Calculations on MnPt2PdCo2 in P4mm with hybrid DFT (HSE06) yield a theoretical bandgap of 0.00 eV.
Calculations on Sn2SeSO10 in C2 with DD-r2SCANH yield a theoretical min. direct gap of 6.021 eV.
Calculations on V₂MoSe₆ in P-1 with hybrid DFT (HSE06) yield a DOS within ~0.4 eV of E_F of 0.284 states/eV per atom.
Calculations on Rb2SeBr6 in Fm-3m (on the lattice of Rb2SeCl6) with DFT (PBEsol) (remark: doubtful) yield a directional harmonic mean hole mass ⟨1/m_h*⟩⁻¹ of 0.779 mₑ.
With DFT (r2SCAN), we obtain for Sr₄CuAg₃Zn₂ in Cm (under biaxial strain of +2% in the (001) plane) a lattice parameter along the a axis of 7.796 angstrom, a unit-cell parameter b of 9.847 angstrom, a c lattice constant of 7.556 angstrom, a density ρ of 5.252 g/cm³, an average nearest-neighbor distance of 2.855 angstrom and a shortest Sr–neighbor distance in the first coordination shell of 3.280 angstrom.
With hybrid DFT (HSE06), we obtain for CsKO8BrCl in R3m a lattice parameter along the a axis of 5.946 angstrom, a c lattice constant of 22.03 angstrom, a density ρ of 3.067 g/cm³ and an average nearest-neighbor distance of 1.789 angstrom.
With DFT (PBEsol), we obtain for orthorhombic magnesium silicon nitride an electron effective mass m* of 0.35 mₑ.
With PET-MAD-S 1.6 (machine-learned potential), we obtain for Sn4AlC2Se in P-6m2 an atomic volume of 18.8 Å³ per atom.